Computed values

We ran ωB97X-D3(BJ) on gaseous Ir(SiH3)(CO)4 (name: tetracarbonyl(silyl)iridium) and found that its net atomic charge of iridium in the Hirshfeld scheme is -0.03 e, its silyl Hirshfeld charge is -0.08 e, its lowest Hirshfeld charge on any carbonyl ligand is 0.02 e and its most positive stockholder (Hirshfeld) charge on a single carbon monoxide ligand is 0.06 e.

We ran r²SCAN+rVV10 on a vacuum-separated Hf<sub>0.5</sub>Zr<sub>0.5</sub>O<sub>2</sub> (100) slab containing 6 cation layers and constructed from the monoclinic structure (space group P21/c) (alternating Hf and Zr planes, in-plane lattice parameters relaxed, as-cut areas used, clean surfaces) (remark: not checked against measurements) and found that its mean bond distance from surface O to its 2 nearest-neighbor cations is 1.97 angstrom, its average net atomic charge (Bader) of surface oxygen with 2 cation neighbors is -1.21 e, its mean bond distance from surface O to its 4 nearest-neighbor cations is 2.24 angstrom and its average net atomic charge (Bader) of surface oxygen with 4 cation neighbors is -1.38 e.

We ran rev-vdW-DF2 on substitutional Ag on one Si site 4.4 Å below the Si-terminated (112) surface of tetragonal WSi<sub>2</sub> (remark: this method missed its lab check on pure metals) and found that its substitutional energy of Ag at the Si site (μ_Ag and μ_Si from the pure solids) is 2.86 eV.

When the reaction Al(CH3CH(CH2)CH3)(Me-amd)* → Al(CH3CH(CH2)CH3)* + Me-amd* on Al/Sc-terminated Al3Sc(111) (Me-amd: N,N'-dimethylacetamidinate) is calculated with harmonic transition-state theory on r²SCAN+rVV10//rev-vdW-DF2 (remark: the same calculation in rev-vdW-DF2 missed its lab check on barriers; DFT didn't follow the whole path), the log10 of the forward rate constant in s⁻¹ at 200 °C is 7.0, the log10 of the forward rate constant in s⁻¹ at 300 °C is 7.8, the log10 of the forward rate constant in s⁻¹ at 400 °C is 8.4 and the log10 of the reverse rate constant in s⁻¹ at 300 °C, per site at unit coverages is 8.4.

We ran DFT (PBEsol) on Mo substituting for Al at the Σ3 (112)[1-10] symmetric tilt grain boundary in CsCl-type RuAl (solute coverage of 1.15 nm⁻²) (remark: not checked against measurements) and found that its most-stable-site segregation energy, bulk RuAl same-site reference, negative when bound is -0.54 eV.

We ran ωB97M-V without VV10//ωB97X-D3(BJ) on gaseous HfH2Cl2 (name: dichlorodihydridohafnium) and found that its μ<sub>tot</sub> is 0.13 D.

We ran rev-vdW-DF2 on layer of I adatoms on the Si-terminated (10-12) surface of NbSi<sub>2</sub> (simulation cell of 1.53 nm² in the surface plane) (remark: the surface itself rearranges) and found that its work function Φ at 6.5 nm⁻² is 4.72 eV, its mean Bader partial charge summed over each adsorbate, at 6.5 adsorbates per square nanometer is -0.38 e, its work function Φ at 7.8 nm⁻² is 4.92 eV and its mean Bader partial charge summed over each adsorbate, at 7.8 adsorbates per square nanometer is -0.35 e.

When ZrCl<sub>4</sub> on clean In<sub>0.5</sub>Ga<sub>0.5</sub>As(110) (coverage 0.69 × 10¹⁴ cm⁻², molecular state) is calculated with HSE06-D3//r²SCAN+rVV10 (remark: the same calculation in r2SCAN+rVV10 missed its lab check; the alloy is an ordered stand-in), the ΔE<sub>ads</sub> (negative means binding) is -1.62 eV.

When the aqueous reaction with reactants CH<sub>3</sub>C(O)OOH and SiH(OH)(GeH<sub>3</sub>)<sub>2</sub> and products CH<sub>3</sub>COOH and SiH(OH)(GeH<sub>3</sub>)(OGeH<sub>3</sub>) (1 M undissociated species in pure water, implicit solvent only) is calculated with DLPNO-CCSD(T)/CBS//B3LYP-D4 plus ωB97M-V/SMD solvation (remark: checked against only a few measurements), the Gibbs free energy of reaction at 25 °C is -462.4 kJ/mol.

We ran LAK on Al on Mo's site in a stack of monoclinic HfO2(010) between Mo(110) electrodes with 5.6 more O per nm² (interface 1, first electrode layer from the oxide, 9 molybdenum and 2 oxygen neighbours, N = 9.4×10¹³ cm⁻²) (remark: one site in one model; only its sign was checked against measurements) and found that its ΔΦ<sub>B</sub>,n (> 0 when the effective work function increases) is -0.02 eV.

We ran r²SCAN+rVV10 on ZrO<sub>2</sub>:Sc (Pca2₁, 6.25% cation-site substitution, 1.56% of O sites vacant for charge balance) ((111)-oriented film at +3% biaxial strain, single Zr<sub>30</sub>Sc<sub>2</sub>O<sub>63</sub> special quasirandom structure) (remark: the polar phase is strongly distorted) and found that its mass per unit volume is 5.694 g/cm³ and its effective infrared-active mode frequency is 246 1/cm.

We ran RPBE//rev-vdW-DF2 on F adatom overlayer on Si/Ti-terminated Ti<sub>5</sub>Si<sub>3</sub>(0001) (simulation cell of 1.44 nm² in the surface plane) (remark: not checked against measurements; the surface itself rearranges; lies above a mixture of thinner and denser layers in rev-vdW-DF2; its magnetic state may differ from rev-vdW-DF2's; the program warned about an electronic state) and found that its average formation energy per adsorbate at a coverage of 12.5 nm⁻², relative to gas-phase F<sub>2</sub> is -3.63 eV.

When an O vacancy with added N near the interface of amorphous SiO2 on amorphous InGaZnO4 (model 2) (1.2 Å into the amorphous InGaZnO4 from interface 1) is calculated with r2SCAN meta-GGA (remark: one site in one model; the glass itself may hold the carrier; the same calculation in HSE06 missed its lab check), the thermodynamic transition level ε(+1/0) relative to the valence band maximum of amorphous InGaZnO<sub>4</sub> is 0.96 eV.

When wurtzite GaN doped with 8.33% Lu on the cation sites ((0001)-oriented film at -1% biaxial strain, single Ga<sub>44</sub>Lu<sub>4</sub>N<sub>48</sub> special quasirandom structure, monodomain) is calculated with DFT (PBEsol) (remark: the same calculation in r2SCAN+rVV10 missed its lab check), the d<sub>33</sub>,f along the film normal is 2.32 pm/V.

We ran harmonic transition-state theory on rev-vdW-DF2 on the bond scission of adsorbed CH<sub>3</sub>NH that gives CH<sub>3</sub>N* and H* on copper (111) (remark: this method missed its lab check on barriers) and found that its log10 of the forward rate constant in s⁻¹ at 200 °C is 1.5, its log10 of the forward rate constant in s⁻¹ at 300 °C is 3.6, its log10 of the forward rate constant in s⁻¹ at 400 °C is 5.1 and its log10 of the reverse rate constant in s⁻¹ at 300 °C, per site at unit coverages is 5.3.

We ran LAK on TiNiSi-type RuScSi (r2SCAN-optimized geometry with lattice parameters b < a < c) and found that its specific Sharvin conductance, (111) plane is 0.600 ×10¹⁵ S/m².

We ran scalar-relativistic MP2 on a pair of neutral Sc and Sn atoms in vacuum (lowest state found, E(AB) − E(A) − E(B)) (remark: not checked against measurements) and found that its potential energy of interaction with the atoms 0.7 Å apart is 597.6 eV, its potential energy of interaction with the atoms 0.8 Å apart is 367.7 eV, its potential energy of interaction with the atoms 0.9 Å apart is 238.0 eV, its potential energy of interaction with the atoms 1 Å apart is 159.6 eV, its potential energy of interaction with the atoms 1.1 Å apart is 108.7 eV and its potential energy of interaction with the atoms 1.2 Å apart is 73.87 eV.

When gaseous SEt2 is calculated with PBE0-D3(BJ), the distance from the central S to the ligand C atom is 1.807 angstrom, the central S atomic charge from intrinsic atomic orbitals is 0.07 e and the net Bader charge on the S center is -0.02 e.

We ran DD-PBE0 on HSE06 geometries on interstitial H complexed with a P substitutional on Si in β-silicon nitride (charge +1, spin 1/2, about C1 symmetry, nucleus: Si with 4 N at 1.73 to 1.74 Å, 2.66 Å from the atom with the most spin) (remark: this charge is never the stable one) and found that its atomic spin population (Voronoi partitioning) is -0.001 electrons.

When the gas-phase reaction InMe2(OiPr) → InMe(OiPr) + Me is calculated with a collision-limit estimate on CCSD(T)//PBE0-D3(BJ) (remark: not checked against measurements), the log10 k<sub>∞</sub> (s⁻¹), upper bound, 200 °C is -11.0, the log10 k<sub>∞</sub> (s⁻¹), upper bound, 300 °C is -6.0 and the log10 k<sub>∞</sub> (s⁻¹), upper bound, 400 °C is -2.4.

We ran ωB97M-V//ωB97X-D3(BJ) on the gas-phase dissociation BMe2I⁻ → BMeI⁻ + CH3 (remark: not checked against measurements; the ion is at best metastable) and found that its E<sub>diss</sub> at 0 K is 3.37 eV.

When the gas-phase ligand exchange TiF4 + Si2H6 → TiHF3 + SiH3SiH2F is calculated with transition-state theory with Eckart tunneling on PW6B95-D3(BJ)//ωB97X-D3(BJ) (remark: not checked against measurements), the log10 k at 100 °C (high-pressure limit, k in cm³ molecule⁻¹ s⁻¹) is -28.1, the log10 k at 200 °C (high-pressure limit, k in cm³ molecule⁻¹ s⁻¹) is -25.0, the log10 k at 300 °C (high-pressure limit, k in cm³ molecule⁻¹ s⁻¹) is -23.0 and the log10 k at 400 °C (high-pressure limit, k in cm³ molecule⁻¹ s⁻¹) is -21.6.

When an Al atom (bonded to 3 Br, and to O of the surface) of intact adsorbed AlBr3 on α-cristobalite SiO<sub>2</sub>(101) slab with single (Q3) silanols at a coverage of 4.9 nm⁻² (adsorbed at an areal density of 0.61/nm²) is calculated with r²SCAN on r²SCAN+rVV10 geometries, the Al Bader charge (ground state) is 2.34 e, the Bader charge on Al in the core-hole state, including the charge of the hole is 2.35 e and the Bader electron gain ΔN of the adsorbate in response to core ionization (overestimates the transferred charge) is 0.13.

When gaseous TiF2 (name: titanium difluoride) is calculated with CCSD(T)//ωB97X-D3(BJ) (remark: not checked against measurements), the adiabatic ionization potential is 7.88 eV, the adiabatic electron affinity (AEA) is 1.10 eV and the vertical photodetachment energy of the anion is 1.16 eV.